With DD-RSH-CAM, we obtain for a substitutional Cd impurity at the W site (Cd_W) in 2H-tungsten disulfide a nearest-neighbour distance dNN of Cd (neighbour: S), charge 0 of 2.58 Å, a magnitude of the Cd displacement from its lattice site for defect charge 0 of 0.12 Å, a nearest-neighbour distance dNN of Cd (neighbour: S), charge -1 of 2.58 Å and a magnitude of the Cd displacement from its lattice site for defect charge -1 of 0.07 Å. With scalar-relativistic r2SCAN, we obtain for a neutral He atom interacting with a neutral Na atom in vacuum (unrestricted formalism, lowest electronic state obtained) a spin-squared expectation value ⟨S²⟩ at 1.2 Å of 0.75, a spin-squared expectation value ⟨S²⟩ at 1.3 Å of 0.75, a spin-squared expectation value ⟨S²⟩ at 1.4 Å of 0.75, a spin-squared expectation value ⟨S²⟩ at 1.5 Å of 0.75, a spin-squared expectation value ⟨S²⟩ at 1.6 Å of 0.75 and a spin-squared expectation value ⟨S²⟩ at 1.8 Å of 0.75. Calculations on the reaction Hdmpd* → dmpd* + H* on Ru(10-11) (Hdmpd: 2,4-dimethyl-1,3-pentadiene, dmpd: 2,4-dimethylpentadienyl) with non-spin-polarized r2SCAN+rVV10//rev-vdW-DF2 (remark: the same calculation in rev-vdW-DF2 missed its lab check; these minima needn't be the lowest) yield a forward reaction barrier relative to the local minimum directly before the TS of 0.009 eV and a reverse activation energy relative to the adjacent product-side local minimum of 0.482 eV. Calculations on a Ga atom (bonded to 4 O at 1.80 to 1.87 Å) in a-In–Ga–Zn–O with cation ratio In:Ga:Zn = 2:2:1 (quenched structure 4, no defects) with LAK on r2SCAN geometries (remark: such values missed their lab check; a learned potential made the glass) yield a ⁷¹Ga quadrupolar coupling constant C_Q of 13.7 MHz.